Simulation summary

We ran HSE06 on W6OBr3Cl7 (R32) and found that its theoretical direct band gap is 3.63 eV.
We ran r2SCAN+rVV10 on Dy2NH2 (P-3m1) and found that its bulk modulus B is 128 GPa.
When monoclinic Sr5Si2N6 (C2/m) is calculated with r²SCAN, the density is 4.40 g cm⁻³, the energy above the lowest-energy combination of other phases is 49 meV atom⁻¹ and the cohesive energy of the solid is 4.76 eV/atom.
We ran r²SCAN on a (110) slab of orthorhombic HgRb2H4 (Fddd) and found that its surface energy per unit area is 0.20 J/m^2.
When orthorhombic Ga3Pt5 (Cmmm) (compare: mixture) is calculated with PBEsol against the same mixture, the ΔE vs. competing-phase mixture (PBEsol) is 1 meV atom⁻¹.
When cubic Ti3MnSr4O12 (Im-3m) is calculated with r2SCAN+U, the shear modulus is 124 GPa and the modulus of elasticity is 306 GPa.
When tetragonal Ga2RhNiPa (P4/nmm) is calculated with r²SCAN, the density is 10.66 g cm⁻³, the energy above the lowest-energy combination of other phases is 44 meV atom⁻¹, the cohesive energy of the solid is 5.06 eV/atom and the electronic DOS g(EF) is 0.62 per eV per atom.
We ran r²SCAN on Hf2GaSnB2 (Imm2) and found that its net magnetization is 0.00 μB per atom.
When orthorhombic GaNbGe (Cmcm) is calculated with r²SCAN, the heat of formation is -0.36 eV/atom.
We ran r²SCAN on rhombohedral Tl2Y3C2 (R-3m) and found that its bulk modulus B is 62 GPa.
We ran r²SCAN on Ca4P2O (I4/mmm) and found that its theoretical band gap is 1.62 eV.
We ran r2SCAN+rVV10 on triclinic KNaH4N6O18 (P1) and found that its cell volume per atom is 11.3 Å^3/atom.
When Ba2NiF6 (P-3m1) is calculated with r2SCAN+U+rVV10, the bulk modulus B is 86 GPa.
We ran r²SCAN on trigonal CoFeLi4N2 (P-3m1) and found that its net magnetization is 0.00 μB per atom.
When Ca3Pd15Bi2 (P63/mmc) is calculated with r²SCAN, the net magnetization is 0.00 μB per atom.
We ran r²SCAN on a (001) slab of tetragonal iron palladium (P4/mmm) and found that its surface energy per unit area is 1.69 J/m^2.
We ran r²SCAN on tetragonal Al17Zn6AgO32 (P-4m2) and found that its net magnetization is 0.00 μB per atom.
We ran r²SCAN on orthorhombic Rh2Er3Ge3 (Cmcm) and found that its density is 9.90 g cm⁻³, its energy above the lowest-energy combination of other phases is 5 meV atom⁻¹ and its electronic DOS g(EF) is 0.38 per eV per atom.
When monoclinic Be3Ac4O9 (P21) is calculated with r²SCAN, the stabilization energy due to electron self-trapping is 0.29 eV and the self-trapped electron level depth is 1.51 eV.
When tetragonal Al2Co4KAs2 (P4/mmm) is calculated with r²SCAN, the density is 5.52 g cm⁻³, the energy above the lowest-energy combination of other phases is 117 meV atom⁻¹, the cohesive energy of the solid is 3.96 eV/atom and the electronic DOS g(EF) is 0.41 per eV per atom.
When K4Li8Bi3Sb (Pm-3m) is calculated with HSE06, the cell volume per atom is 24.3 Å^3/atom.
We ran r2SCAN+rVV10 on rhombohedral Tl6SiCS7 (R3) and found that its heat of formation is -0.38 eV/atom.
When chromium vanadate-III is calculated with r2SCAN+U, the net magnetization is 0.00 μB per atom.
When monoclinic Ti4Cu2O9 (C2/m) is calculated with r2SCAN+U, the density is 3.80 g cm⁻³ and the energy above the lowest-energy combination of other phases is 73 meV atom⁻¹.